Calculated properties

Calculations on *CH2C(CH)O → *CH2C(C)O + *H over Ru(0001) with harmonic transition-state theory on rev-vdW-DF2 (remark: this method missed its lab check on barriers) yield a log10 of the forward rate constant in s⁻¹ (200 °C) of 10.2, a log10 of the forward rate constant in s⁻¹ (300 °C) of 10.7, a log10 of the forward rate constant in s⁻¹ (400 °C) of 11.1 and a log10 of the backward rate constant in s⁻¹ (300 °C, per site at unit coverages) of 7.6.
With harmonic transition-state theory on rev-vdW-DF2, we obtain for the reaction CH3NH* → CH3N* + H* on Mo(321) (remark: this method missed its lab check on barriers) a log10 of the forward rate constant in s⁻¹ (200 °C) of 4.8, a log10 of the forward rate constant in s⁻¹ (300 °C) of 6.3, a log10 of the forward rate constant in s⁻¹ (400 °C) of 7.3 and a log10 of the backward rate constant in s⁻¹ (300 °C, per site at unit coverages) of 0.4.